Calculated properties

1. NbYSi [P4/nmm, no. 129]: r2SCAN meta-GGA crystal density 5.57 g cm⁻³, E_compound − E_competing phases -37 meV atom⁻¹, cohesive energy per atom 5.79 eV per atom, total DOS at the Fermi energy 0.35 per eV per atom
2. Pb₂Nb₂Zr₂C₃ [P-3m1, no. 164], (0001) facet: r2SCAN+rVV10 surface energy γ 0.24 J/m^2
3. Ni₂Ba₃F₁₄ [C2/m, no. 12]: r2SCAN, on the structure from r2SCAN+U r2SCAN electronic dielectric constant ε∞ 2.86
4. BaLi₂O₂ [Pnma, no. 62]: r2SCAN meta-GGA cell volume per atom 12.5 Å³/atom